First-principles data

ordered Ca2Ge0.5Si0.5 (space group R-3m, #166); r2SCAN; cell volume per atom 30.7 Å3/atom